Simulation summary

clean surface of InGaZnO4 in the amorphous phase, surface In atom (bonded to 4 O, and to Cl of the adsorbate; 1.2 Å below the adsorbate-free surface's top heavy atom) beside intact adsorbed HfCl4, adsorbed at an areal density of 0.86/nm²; r2SCAN ΔSCF on r2SCAN+rVV10 geometries (remark: its lab check passed, but had no case like this; one small patch, and a learned potential made the glass; its calibration, in a metal, may not carry over); core-level In 3d5/2 binding energy (from the vacuum level of the adsorbate-free surface, calibrated to one measured line): 450.68 eV
gas-phase dissociative ionization e⁻ + Si(tBu)F2 → SiF2⁺ + tBu + 2 e⁻; CCSD(T)//ωB97X-D3(BJ) (remark: not checked against measurements); thermochemical threshold energy at 0 K: 12.18 eV